Crystal & Space group & System & Method & Remark & Result \\
\hline
the gas-phase dissociation GaMe3(SMe2) → GaMe3 + Me2S & - & - & B2GP-PLYP-D3(BJ)//ωB97X-D3(BJ) & not checked against measurements & BDE(0 K) 0.61 eV \\
clean Mo(110) & - & reaction Mo(cht)(CO)3 → Mo(cht)(CO)2* + CO* (Mo(cht)(CO)3 = tricarbonyl(cycloheptatriene)molybdenum) at a full inhibitor layer of butanal (bound by butanal → C4H7O* + ½ H2; 5.9 per nm²), 1.54 nm² cell & optB88-vdW//r2SCAN+rVV10 & not checked against measurements; from a constrained structure, not a true saddle & E$_{TS}$ relative to the separated reactants 4.00 eV; activation barrier from the adsorbed state 4.71 eV; ΔE$_{TS}$, inhibited minus uninhibited surface, each at its best site 8.64 eV \\
Σ3 (110) twist grain boundary in diamond-cubic C & - & - & DFT-HSE06 & not checked against measurements & separation work 7.08 J/m2 \\
corundum (Al$_{2}$O$_{3}$) & - & complex of a Mg-on-Al substitution and H in an interstitial position, charge -1, spin 1/2, about C3 symmetry, nucleus: Mg with 1 H at 1.90 Å and 6 O at 1.99 to 2.07 Å, part of the defect, 1.9 Å from the atom with the most spin & r2SCAN on HSE06 geometries & this charge is never the stable one & ²⁵Mg quadrupolar coupling constant C$_{Q}$ 0.37 MHz; N↑ − N↓ in the atom's Voronoi cell 0.005 electrons \\
cubic Y2O3 & Ia-3 & interstitial W, with the pure elements as reservoirs & DFT-HSE06 & a lower state may be missing; a hybrid suits this metal reservoir poorly; not checked against measurements & defect formation energy E^f for a mid-gap Fermi level 4.19 eV; most stable charge state with the Fermi level at midgap 3 e; defect formation energy of the +5 charge state for E$_{F}$ at the valence band edge -8.04 eV; defect formation energy of the +4 charge state for E$_{F}$ at the valence band edge -6.31 eV; defect formation energy of the +3 charge state for E$_{F}$ at the valence band edge -4.29 eV; defect formation energy of the +2 charge state for E$_{F}$ at the valence band edge -1.01 eV \\
interstitial chlorine in amorphous indium zinc oxide (In:Zn = 2:1) & - & at a site where it rests at charge -1 as a chloride ion, with Cl bonded to Zn at 2.41 Å, Zn at 2.56 Å, In at 2.70 Å, In at 2.72 Å, In at 2.97 Å, Fermi level at the conduction band minimum, against ½Cl2 & HISS & a learned potential made the glass; not checked against measurements; one site in one model & energy of formation for charge state -1 -0.75 eV \\
WCl4 & C2/m & - & rev-vdW-DF2 & not checked against measurements; has imaginary modes & Δ$_{f}$H at T = 298 K, harmonic, referenced to W(s) + Cl$_{2}$(g) at p(Cl$_{2}$) = 1 bar -1.004 eV/atom \\
bare (110) surface of rutile TiO$_{2}$ & - & top Ti atom (originally bonded to 5 O) carrying 1 OCH3 (the surface has 1 H on its O atoms), 1.15 nm² cell & r2SCAN+rVV10 & sensitive to the slab's thickness & Ti Bader charge 2.35 e; Σq_Bader over the ligands -0.46 e; outward atomic displacement of Ti 0.44 Å; shortest Ti–surface bond length 1.96 Å; number of unbroken bonds between the Ti atom and the surface 5 \\
a-HfO$_{2}$/a-InGaZn$_{4}$O$_{7}$ stack & - & Hf atom (bonded to 5 O at 2.02 to 2.17 Å and 1 H at 2.24 Å; bonded to the added H; 0.3 Å into the amorphous HfO2 from the interface) at an O vacancy with added 2 H (charge +2; 0.1 Å into the amorphous InGaZn4O7 from the interface) in a stack & HSE06 ΔSCF & atoms' shifts narrowly missed their lab check; one small model of the interface; includes a wider rearrangement of the stack; the frozen core made Hf's shifts 21% too large in test molecules & core-level shift (CLS) of Hf 4f from its mean binding energy inside the pristine (defect-free) amorphous HfO$_{2}$ 0.44 eV \\
bare W(110) vs. methylated a-SiO$_{2}$ as a SiOCH model (2.8 nm⁻² Si-CH$_{3}$, 1.4 nm⁻² OH) & - & initial uptake of tetrakis(dimethylamido)hafnium after the inhibitor trimethoxy(propyl)silane (100 Pa; a layer with a one-molecule gap in each cell wherever it stays), precursor at 10 Pa & transition-state theory on rev-vdW-DF2//r2SCAN+rVV10 (no better than guessing on published processes) & this method missed its lab check on sticking probabilities; first steps on ideal surfaces, not a film's selectivity; one patch of a glass that a learned potential made; the slab may have a lower form; this approach missed its lab check on selectivity & base-10 logarithm of the uptake rate on W(110) relative to SiOCH at 150 °C 0.0 \\
gaseous GaMe3(OH2) & - & name: aquatrimethylgallium & ωB97M-V//ωB97X-D3(BJ) & not checked against measurements; the ion is at best metastable; a dipole-bound anion wouldn't show in this basis & adiabatic electron affinity (anion is a weakly bound complex of fragments) -0.21 eV \\
gas-phase silylation Ti(N(CH3)2)3Cp + SiH4 → Ti(N(CH3)2)2(SiH3)Cp + HN(CH3)2 & - & - & ωB97X-D3(BJ) & - & entropy change from separated reactants to the transition state on the singlet potential energy surface at 298 K and 1 bar -150.9 J/(mol K); zero-point energy of the singlet transition state relative to the separated reactants 2.4 kJ mol⁻¹ \\
gaseous TiMe3 & - & name: trimethyltitanium & binary-encounter-Bethe (BEB) theory on Hartree-Fock orbitals with an ωB97M-V threshold & not checked against measurements; Hartree-Fock's electronic state may differ from DFT's & total electron-impact ionization cross section at 8 eV 0.0604 Å²; total electron-impact ionization cross section at 10 eV 0.283 Å²; total electron-impact ionization cross section at 12 eV 0.903 Å²; total electron-impact ionization cross section at 15 eV 2.26 Å²; total electron-impact ionization cross section at 20 eV 5.49 Å²; total electron-impact ionization cross section at 30 eV 9.66 Å² \\
amorphous Ta$_{2}$O$_{5}$ film surface with an areal OH density of 4.7/nm² & - & reaction O-H* + MoO2(acac)2 → O-MoO2(acac)* + Hacac (MoO2(acac)2 = bis(acetylacetonato)dioxomolybdenum), 1.27 nm² cell, gas at 10 Pa & transition-state theory on rev-vdW-DF2//r2SCAN+rVV10 & not checked against measurements; one patch of a glass that a learned potential made; the slab has a lower form & E$_{a}$ for desorption of the gaseous product (Arrhenius, 250 °C) 0.83 eV; log10 of the desorption rate constant of the gaseous product in s⁻¹ at 250 °C 10.5 \\
Si + Si system (two neutral atoms in free space) & - & lowest electronic state found, the interaction energy over the bare nuclei's repulsion & scalar-relativistic r2SCAN & not checked against measurements & screening function at an interatomic distance of 1.5 Å 0.00241; screening function at an interatomic distance of 1.6 Å 0.000921; screening function at an interatomic distance of 1.8 Å -0.00106; screening function at an interatomic distance of 2 Å -0.00219 \\
gaseous GaClBr2 & - & name: dibromochlorogallium & CCSD(T)//ωB97X-D3(BJ) & not checked against measurements & adiabatic ionisation potential (AIP) 10.61 eV; EA_v 0.63 eV; EA_ad 1.94 eV; vertical photodetachment energy of the anion 3.16 eV \\
amorphous InGaZnO4 & - & O atom (bonded to 1 In, 1 Ga and 2 Zn at 1.85 to 2.23 Å), defect-free, quenched sample 4 & LAK on r2SCAN geometries & such values missed their lab check; a learned potential made the glass & ¹⁷O quadrupole coupling C_Q (eQV_zz/h) 2.19 MHz \\
gaseous tris(acetylacetonato)cobalt (Co(acac)3) & - & C atom (bonded to O and 2 C; one of 6 alike), isolated molecule & PBEsol ΔSCF on r2SCAN+rVV10 geometries & - & C 1s ionization potential (IP, relative to vacuum, aligned to one experimental line) 291.61 eV; C 1s CLS relative to C coordinated to 4 H in an isolated CH$_{4}$ molecule 0.77 eV \\
otherwise hydrogen-terminated Si(110) surface & - & reaction SiH3* + H* → SiH2* + H2(g) (elimination from an adsorbed fragment; the group's H leaves with the other site's H) at two bonded surface atoms (Ge-SiH3 and Ge-H), 1.25 nm² cell & rev-vdW-DF2//r2SCAN+rVV10 & not checked against measurements; may be too high, as the path was followed without spin; the path's product lies well above the lowest & energy barrier of the reverse surface reaction, from adsorbed products 0.39 eV \\
θ-CuAl2 & I4/mcm & Ni on Cu's site & RPBE & not checked against measurements & defect relaxation volume -3.1 Å³; rate of change of formation energy with (001) in-plane biaxial tensile strain 21 meV/%; dE_f/dε (uniaxial stress ∥ [100], tensile ε > 0) 7 meV/% \\
wurtzite Ga$_{0.75}$Sc$_{0.25}$N containing 8.33 at.% boron relative to total cations & - & stress-free, one quasi-random Ga32Sc12B4N48 cell & DFT-PBEsol & not checked against measurements & longitudinal sound velocity v$_{33}$^D 7.30 km s⁻¹ \\
freestanding HfO$_{2}$ membrane with (100) faces and 8 cation layers, derived from the tetragonal P42/nmc polymorph & - & indexed on a 3.6 × 3.6 × 5.2 Å cell, with 3 NH3 taken up on each face per 37 Å² cell & r2SCAN+rVV10 & not checked against measurements; some molecules are loosely bound and turn easily; sensitive to the arrangement of H; the k-mesh can miss a band edge & ionization energy of the surface with the higher vacuum level 4.87 eV; ionization potential (IP) at the face with the lower vacuum level 4.81 eV; χ (face with higher E$_{vac}$) 0.92 eV; electron affinity of the surface with the lower vacuum level 0.87 eV; calculated VBM–CBM gap (counting any surface states) 3.95 eV \\
amorphous Ga-Zn oxide (Ga:Zn = 5:1) & - & O atom (bonded to 3 Ga; 2.50 Å from the defect) at interstitial H (charge -1; as H on metal; nearest metals Ga at 1.5 Å, Ga at 1.8 Å, Ga at 3.0 Å, Ga at 3.1 Å and Ga at 3.2 Å) & DFT-r2SCAN & such values missed their lab check; a learned potential made the glass; usually not the lowest form at this charge; the sign means little, as η is near 1 & ¹⁷O quadrupole coupling C_Q (eQV_zz/h) 4.08 MHz; asymmetry parameter η of the electric field gradient tensor 0.92 \\
amorphous multicomponent oxide with In, Ga and Zn cations in a mole ratio of 5:1:6 & - & O atom (bonded to 2 In and 2 Zn; 3.05 Å from the defect) at an O vacancy holding one H (charge +1; as H on metal; the missing O was bonded to 1 In, 1 Ga and 1 Zn; nearest metals Zn at 1.8 Å, Ga at 2.0 Å, In at 2.7 Å, Zn at 3.3 Å and Zn at 3.4 Å) & LAK on r2SCAN geometries & such values missed their lab check; a learned potential made the glass & ¹⁷O quadrupole coupling C_Q (eQV_zz/h) 2.35 MHz \\